Calculated properties

thermal ALD of ScSi on Sc/Si-terminated ScSi(010) (axes c < a < b) from Sc(N(CH3)2)3, then Si2Cl6, then H2, doses: 10 Pa for 2 s then 100 Pa for 10 s then 100 Pa for 10 s, with 5 s purges by a mean-field microkinetic model on optB88-vdW//rev-vdW-DF2 (worse than guessing on published processes) (remark: this model missed its lab check; the model has no silicide that is richer in Si; growth from the precursor alone may be false; the model has no sink for the precursor's carbon, so any that stays limits growth; some by-products' volatility is assumed; no growth of ScSi, with solid SiC favoured; that may be false, as this functional puts deposition too far uphill) → net Sc GPC at 100 °C 0.00 atoms/nm², net Sc GPC at 200 °C 0.00 atoms/nm², net Sc GPC at 300 °C 0.00 atoms/nm²
Na2Si2O5 glass, one H2O molecule, at one cell's bottleneck, in a ring of 4 Na, 2 Si and 6 O atoms, centred 1.94 Å from the nearest atom of the undisturbed glass, closest contact H to O 1.48 Å by rev-vdW-DF2 on r2SCAN+rVV10 geometries (remark: not checked against measurements; a learned potential made the glass; bonds of the glass change; for the intact gas, which may also react with the glass; one of the path's saddles is unconfirmed, so the barrier may be too low; a lower path may be missing) → percolation barrier for permeation through the glass, measured from the free gas 0.43 eV, diffusion activation energy E_D (maximum along the most favourable pathway through the glass, measured from the most stable site) 1.33 eV
reactant complex of the gas-phase ligand exchange Cu(iPr-amd) + TiCl4 → CuCl + Ti(iPr-amd)Cl3, singlet; iPr-amd: N,N'-diisopropylacetamidinate by ωB97X-D3(BJ) → scissile Cu–N bond distance 1.96 Å, Mayer bond order of the Cu–N bond broken in the reaction 1.13, scissile Ti–Cl bond distance 2.24 Å, Mayer bond order of the Ti–Cl bond broken in the reaction 0.80, r(Cu–Cl) for the bond made in the reaction 2.17 Å, Mayer bond order of the Cu–Cl bond formed in the reaction 0.58
SiO2 glass of ordinary density modelled by the bond-switching method, reaction Si-O + HCl → Si-Cl + H-O of one molecule with one Si-O bond, attack at the Si of one SiO4 unit, 1.62 Å bond taken as typical, leaving O shared by 2 Si with a bridging angle of 156° by r2SCAN on r2SCAN+rVV10 geometries (remark: not checked against measurements; the glass is a bond-switching model) → pre-reactive complex energy relative to the separated reactants (free molecule and empty glass) -0.17 eV
IrSi [Pnma], I interstitial defect, a further low-energy defect structure, host Si dislodged to an off-lattice position by I taking its site, 6 Ir and 3 Si around the I atom, which lies 0.13 Å from the closest ideal Si site by r²SCAN → shortest iodine-iridium distance 2.56 Å, shortest iodine-silicon distance 2.93 Å
free pair of neutral rhenium and iridium atoms, lowest-lying state found, central collision (b = 0), energy in the centre-of-mass frame by scalar-relativistic Hartree-Fock (remark: not checked against measurements) → minimum internuclear distance at a collision energy of 300 eV 0.998 Å, minimum internuclear distance at a collision energy of 1000 eV 0.769 Å, minimum internuclear distance at a collision energy of 3000 eV 0.584 Å
Ru2Al3 [I4/mmm], Al vacancy defect adjacent to an O interstitial defect, Al vacancy at Wyckoff 2a by r²SCAN (remark: not checked against measurements; a lower pair with a displaced host atom isn't counted; only metastable, as the same atoms are lower as a pair) → formation energy relative to the most stable O site in the extreme Ru-rich limit, where a native defect has zero formation energy 1.95 eV, formation energy relative to the most stable O site in the extreme Al-rich limit, where a native defect has zero formation energy 4.96 eV, formation energy relative to the most stable O site, at the midpoint of the chemical potential range 3.19 eV
interstitial H in amorphous In-La oxide (In:La = 5:1), 12 sampled sites that can trap electrons, Fermi level at the conduction band minimum by HISS (remark: a learned potential made the glass; not checked against measurements) → proportion of sites with equilibrium charge state +1 92 %, proportion of sites with equilibrium charge state -1 8 %
tetragonal perovskite BaTiO3, Rh dopant on a Ba site, μ_i = μ_i(pure element) for every species by rev-vdW-DF2 with HSE06 band edges (remark: the perfect host is probably unstable at 0 K; not checked against measurements) → defect formation energy at mid-gap 7.46 eV, favored charge state for the Fermi level at the gap center 1 e
amorphous In-Ga-Zn oxide (In:Ga:Zn = 1:4:1), Ga atom (bonded to 5 O; to 4 O without the defect; 3.71 Å from the defect) at an O vacancy holding two H (charge +2; as one H on metal and a hydroxyl; the missing O was bonded to 2 Ga and 1 Zn; nearest metals Ga at 1.8 Å, Ga at 1.9 Å, Zn at 2.6 Å, Ga at 2.9 Å and Ga at 3.7 Å) by LAK on r2SCAN geometries (remark: such values missed their lab check; a learned potential made the glass) → nuclear quadrupole coupling constant C_Q of ⁷¹Ga 17.8 MHz
ordered Mg0.25Zn0.75Se [P-43m], Ag interstitial defect, ordered alloy, at the chemical-potential limit that minimizes the defect formation energy, μ_Ag = 0 eV referenced to the element by r2SCAN with HSE06 band edges (remark: a lower state may be missing; not checked against measurements) → defect formation energy at the valence band maximum (q = +1) 0.13 eV, defect formation energy at the valence band maximum (q = -1) 5.58 eV, defect formation energy at mid-gap 1.45 eV
surface-fluorinated α-Al2O3(0001), 10.2 F nm⁻², ligand transfer F* + AlCl2(CH3) → Cl* + AlFCl(CH3), which hands Cl to a top Al atom (originally bonded to 2 O and 2 F), cell area 1.37 nm² by rev-vdW-DF2//r2SCAN+rVV10 (remark: not checked against measurements; the starting site has a lower form) → ΔE_min of the bound states found relative to the separated reactants -1.64 eV, reaction energy from the most stable bound state found to the separated products 1.59 eV
Mo3Si [Pm-3n], Mn on Mo's site by optB86b-vdW on r2SCAN geometries → magnetic moment on the Mn atom 1.10 μB
4H-SiC, La dopant on a C site, 4H polytype, La on the hexagonal C site and relaxed off it, q = +2, 1 unpaired electron, carrier scattering excluded, averaged over directions by PBEsol (partly with r2SCAN force constants) + T-matrix and Boltzmann transport (remark: the same calculation in r2SCAN missed its lab check on dopants that give free carriers; the defect's scattering is probably a little low; leaves out scattering by the defect's spin or reorientation; from a small supercell, whose images affect the defect strongly; sensitive to a small gap between the defect's levels) → defect concentration at which κ_latt(300 K) is 10% below its defect-free value 9.9e+17 cm⁻³, defect concentration at which κ_latt(300 K) is 50% below its defect-free value 1.8e+19 cm⁻³
Si2Cl6/AlN(10-10), clean surface, not dissociated, surface concentration 1.08E14 cm-2 by r2SCAN+rVV10 (remark: at best metastable, as a reacted form is lower in r2SCAN+rVV10) → Bader charge on the adsorbate (net, positive for electron loss) -0.14 e, ΔE_vac on adsorption -0.62 eV
CoSi [P213], randomly placed interstitial N atoms, 6.2 per 100 lattice sites, begun with parallel moments by GGA-PBEsol → typical d_NN(N–N) 3.19 Å, typical nearest-neighbor distance from N to Co 1.83 Å, typical nearest-neighbor distance from N to Si 1.72 Å, typical d_NN(Co–Co) 2.65 Å, typical nearest-neighbor distance from Co to Si 2.28 Å, typical d_NN(Si–Si) 2.64 Å